{"compound": "tetragonal InAl2", "space_group": "No. 139", "method": "PBEsol", "theoretical density [g/cm³]": 4.811, "average distance from each atom to its closest neighbor [Å]": 2.881, "a [Å]": 2.992, "length of lattice vector c [Å]": 13.02, "average Al-site bond length (12 nearest neighbors) [Å]": 2.985}
{"compound": "rhombohedral Al4B3As7", "space_group": "No. 160", "method": "r2SCAN", "average volume per atom [A^3/atom]": 19.0}
{"compound": "tetragonal W2CoB2", "space_group": "No. 127", "method": "r2SCAN", "average DOS within approximately ±0.2 eV of the Fermi level [states/eV per atom]": 0.625}
{"compound": "ZrHf2N", "space_group": "P4/nmm", "method": "PBEsol", "average DOS within approximately ±0.2 eV of the Fermi level [states/eV per atom]": 0.705, "G_Hill [GPa]": 82.61, "E_VRH [GPa]": 209.0, "elastic stiffness c11 [GPa]": 267.2, "elastic stiffness c12 [GPa]": 103.3, "elastic stiffness c13 [GPa]": 100.4}